Simulation summary

[SevenNet-0 (machine-learned potential)] W2Si3Ge [Amm2], (010) surface, 6.9 Å film: surface energy = 1.16 J/m2
[r2SCAN+D3(BJ)-ATM+SOC] Pt2GeSi [P21], (001) surface, 10.9 Å film (remark: doubtful: it includes the strain energy of another functional's geometry): surface energy = 1.02 J/m2
[DFT (LDA)] lithium niobite (11-20) surface [P6_3/mmc], 4.3 Å film: surface energy = 2.65 J/m2
[non-SCC DFTB (tight binding)] beta-Si3N4 [P63/m], (0001) surface, 4.4 Å film: surface energy = 1.64 J/m2; vs measured: Si3N4 (phase not stated): mean surface energy 1.8 J/m² (powder, clean, not oxidised)
[DFT-PBEsol] Al5PAs4 [R3m], (11-20) surface, 4.0 Å film (remark: doubtful: it includes the strain energy of another functional's geometry): surface energy = 0.73 J/m2
[RPBE] ordered Ge0.5Si0.5O2 (0 0 1) surface [P2/c], 9.3 Å film (remark: doubtful: it includes the strain energy of another functional's geometry): surface energy = 0.77 J/m2
[PET-OMAD-S (machine-learned potential)] wurtzite mercuric selenide (11-20) surface [P6_3mc], 8.7 Å film: surface energy = 0.15 J/m2
[DFT-PBE] epsilon-SnAg3 (1 0 0) surface, 7.3 Å film: surface energy = 0.60 J/m2
[PET-OMat-S (machine-learned potential)] TiHf2C3 (0 0 1) surface [Immm], 4.8 Å film: surface energy = 3.39 J/m2
[DFT-PBE] Pd3B [Pnma], (001) surface, 9.7 Å film (remark: doubtful: it includes the strain energy of another functional's geometry): surface energy = 1.44 J/m2
[PBE+D4] ordered Ga0.5Al0.5N (11-20) surface [R3m], 7.8 Å film (remark: doubtful: it includes the strain energy of another functional's geometry): surface energy = 2.49 J/m2
[revPBE] SnMgAs2 (11-20) surface [R3m], 4.3 Å film (remark: doubtful: it includes the strain energy of another functional's geometry): surface energy = 0.34 J/m2
[DFT (r2SCAN)] hexagonal germanium oxide (0001) surface, 13.4 Å film (remark: doubtful: it includes the strain energy of another functional's geometry): surface energy = 0.61 J/m2
[PET-MAD-S 1.6 (machine-learned potential)] ZnIrHfCa (1 1 0) surface [F-43m], 9.4 Å film: surface energy = 0.84 J/m2
[DFT-PBEsol] ZnCu (10-10) surface [R-3m], 6.0 Å film: surface energy = 1.33 J/m2
[PET-OMat-S (machine-learned potential)] W3GeSi5 (0 1 0) surface [Fmm2], 20.5 Å film: surface energy = 2.02 J/m2
[SevenNet-l3i5 (machine-learned potential)] BiInO3 [Pnma], (100) surface, 9.1 Å film: surface energy = 0.66 J/m2
[DFT-PBEsol] WZ aluminium arsenide (11-20) surface, 10.0 Å film: surface energy = 0.73 J/m2
[DFT-PBEsol] WCoP (0 1 0) surface [Pnma], 3.8 Å film (remark: doubtful: it includes the strain energy of another functional's geometry): surface energy = 2.64 J/m2
[optB86b-vdW] B20 CoSi [P213], (001) surface, 11.0 Å film (remark: doubtful: it includes the strain energy of another functional's geometry): surface energy = 2.26 J/m2
[MACE-MPA-0 (machine-learned potential)] magnesia (1 1 0) surface, 7.5 Å film: surface energy = 2.06 J/m2; vs measured: MgO (Fm-3m): mean surface energy 1.04 J/m² (total surface energy, extrapolated to 0 K, heat of solution)
[DFT-PBEsol] chalcopyrite CuGaSe2 [I-42d], (110) surface, 5.9 Å film: surface energy = 0.40 J/m2
[PET-OMat-S (machine-learned potential)] VMoN2 [P63/mmc], (10-10) surface, 9.7 Å film: surface energy = 2.24 J/m2
[MACE-MPA-0 (machine-learned potential)] zinc-blende CdS [F-43m], (110) surface, 8.3 Å film: surface energy = 0.32 J/m2
[DFT (r2SCAN)] SrSnP [P4/nmm], (100) surface, 10.8 Å film (remark: doubtful: it includes the strain energy of another functional's geometry): surface energy = 0.74 J/m2
[DFT-PBEsol] NbTi2N3 (0 0 1) surface [I4/mmm], 6.4 Å film: surface energy = 1.58 J/m2
[DFT (LDA)] FeLiP (1 0 0) surface [P4/nmm], 7.3 Å film (remark: doubtful: it includes the strain energy of another functional's geometry): surface energy = 1.97 J/m2
[DFT-PBEsol] ordered Ti0.5Zr0.5N (1 1 0) surface [P4/mmm], 11.0 Å film: surface energy = 1.47 J/m2
[RPBE] zinc telluride (1 1 0) surface, 12.9 Å film (remark: doubtful: it includes the strain energy of another functional's geometry): surface energy = 0.19 J/m2; vs measured: surface energy 0.56 J/m² ((110) face, fracture energy, fracture experiments)
[DFT-PBEsol] alpha-elemental iron (1 1 1) surface, 6.4 Å film: surface energy = 3.20 J/m2; vs measured: Fe (bcc, Im-3m): mean surface energy 2.1 J/m²
[PET-OMAD-S (machine-learned potential)] BiPbRh (0 1 0) surface [Ima2], 6.7 Å film: surface energy = 0.43 J/m2
[PET-OMat-S (machine-learned potential)] beta-Sn3N4 [P63/m], (0001) surface, 5.2 Å film: surface energy = 1.54 J/m2